Experiment gives InP (F-43m) an electron affinity of 4.38 eV (p-type).
Task: estimate the r2SCAN+rVV10 result for the (10-10) facet of wurtzite InP [No. 186] (14.6 Å film).
Answer: conduction band minimum below the vacuum level 4.23 eV

Q: What does MS2 give for a sheet of GeS8Sn3 [No. 10] (2 layers)?
A: The conduction band minimum below the vacuum level is 5.32 eV.

Task: estimate the PBE+D3(BJ) result for a sheet of Bi3SbSe6 (remark: doubtful).
Answer: conduction band minimum below the vacuum level 4.93 eV

Task: estimate the DFT-PBEsol result for the (11-20) facet of AlP2Sc [No. 156] (8.0 Å film).
Answer: conduction band minimum below the vacuum level 3.71 eV

Q: What does DFT-PBE give for the (010) facet of O4SiSn [No. 65] (12.9 Å film)?
A: The conduction band minimum below the vacuum level is 5.66 eV.

Experimentally, GaSe (phase not stated) has an electron affinity of 3.35 eV.
Task: estimate the rVV10 result for a sheet of γ-GaSe [No. 160] (1 layer).
Answer: conduction band minimum below the vacuum level 4.30 eV

Q: What does DFT-PBEsol give for a neutral tin-site vacancy (next to 5 S and 1 Se) in a sheet of S7SeSn3Ti (36-atom cell) (remark: doubtful)?
A: The conduction band minimum below the vacuum level is 5.52 eV.

Q: What does DFT (LDA) give for a sheet of MoSe4W [No. 59] (1 layer)?
A: The conduction band minimum below the vacuum level is 3.95 eV.

Q: What does DFT (LDA) give for the (001) facet of La2O6S [No. 15] (16.1 Å film)?
A: The conduction band minimum below the vacuum level is 1.08 eV.

Task: estimate the hybrid DFT (HSE06) result for a sheet of Bi3SbTe6 [No. 6] (2 layers).
Answer: conduction band minimum below the vacuum level 4.34 eV

Task: estimate the HSE06@PBE result for the (010) facet of AlAs2Ga3P2 [No. 8] (3.9 Å film).
Answer: conduction band minimum below the vacuum level 3.45 eV

Q: What does DFT-PBE give for the (001) surface of SrCuO2 [Cmcm] (8.0 Å film)?
A: The conduction band minimum below the vacuum level is 3.34 eV.

Q: What does optB88-vdW give for a sheet of Mo3SSe5 [No. 8] (3 layers) (remark: doubtful)?
A: The conduction band minimum below the vacuum level is 4.03 eV.

Q: What does DFT-PBEsol give for the (001) facet of InO3Sc [No. 12] (6.6 Å film)?
A: The conduction band minimum below the vacuum level is 3.88 eV.

Q: What does DFT (LDA) give for the (11-20) facet of AsGaInN [No. 160] (3.7 Å film)?
A: The conduction band minimum below the vacuum level is 3.89 eV.

Q: What does hybrid DFT (HSE06) give for a sheet of SSeSn [No. 12] (2 layers)?
A: The conduction band minimum below the vacuum level is 5.09 eV.

Task: estimate the DFT-PBE result for a neutral germanium-site vacancy in a sheet of GeS (32-atom cell) (remark: doubtful).
Answer: conduction band minimum below the vacuum level 4.87 eV

When the (110) surface of GaP (F-43m) is measured, the electron affinity is 3.45 eV (single crystal, (110) face, cleaved surface, approximate preliminary value, photoemission).
Q: What does hybrid DFT (HSE06) give for the (110) facet of zinc-blende GaP (15.4 Å film)?
A: The conduction band minimum below the vacuum level is 4.03 eV.

Task: estimate the HSE03 result for a sheet of ZrSnS4 [P2/m] (1 layer).
Answer: conduction band minimum below the vacuum level 6.13 eV

In experiments on O2Zr (phase not stated), the electron affinity is 2.07 eV.
Task: estimate the HSE06@PBE result for the (100) facet of O2Zr [No. 137] (7.2 Å film).
Answer: conduction band minimum below the vacuum level 1.71 eV

Task: estimate the DFT-PBEsol result for a sheet of MgNSe3.
Answer: conduction band minimum below the vacuum level 5.37 eV

Q: What does vdW-DF-C09 give for a sheet of GeSb2Te4 [No. 160] (1 layer) (remark: doubtful)?
A: The conduction band minimum below the vacuum level is 4.26 eV.

Q: What does HSE06@PBE give for the (11-20) facet of CdTe2Zn [No. 156] (6.8 Å film)?
A: The conduction band minimum below the vacuum level is 3.33 eV.

Q: What does DFT-PBEsol give for the (001) facet of AlO3Sc [No. 12] (17.3 Å film)?
A: The conduction band minimum below the vacuum level is 3.14 eV.

Task: estimate the DFT-PBE result for the (10-10) surface of wurtzite AlP [P63mc] (16.7 Å film).
Answer: conduction band minimum below the vacuum level 3.89 eV

As measured, InSb (zincblende, F-43m) has an electron affinity of 4.59 eV (298 K).
Q: What does DFT (LDA) give for the (11-20) facet of wurtzite InSb (6.8 Å film)?
A: The conduction band minimum below the vacuum level is 4.53 eV.

Task: estimate the DFT (r2SCAN) result for the (100) facet of O4TiZr [No. 31] (3.9 Å film).
Answer: conduction band minimum below the vacuum level 3.19 eV

Q: What does optB88-vdW give for the (11-20) facet of AsBr2Pb2Rb [No. 187] (6.4 Å film)?
A: The conduction band minimum below the vacuum level is 3.77 eV.

Q: What does DFT-PBEsol give for the (100) facet of As2In3Sb [No. 119] (8.9 Å film)?
A: The conduction band minimum below the vacuum level is 4.04 eV.

Q: What does TPSS give for a sheet of Bi2Te3?
A: The conduction band minimum below the vacuum level is 4.45 eV.

Task: estimate the PBE+D3(BJ) result for the (110) facet of CaFH [No. 216] (7.6 Å film).
Answer: conduction band minimum below the vacuum level 0.67 eV

As measured, AsGa (F-43m) has an electron affinity of 4.07 eV (300 K).
Q: What does PBE+D3 give for the (11-20) facet of 2H-AsGa (12.0 Å film)?
A: The conduction band minimum below the vacuum level is 3.70 eV.